{"formula": "Cd2Al3InO8", "sg": "R-3m", "xc": "TPSS", "remark": "doubtful: it includes the strain energy of another functional's geometry", "energy of mixing from CdIn2O4 and CdAl2O4 in the Fd-3m structure [meV/atom]": 18.11}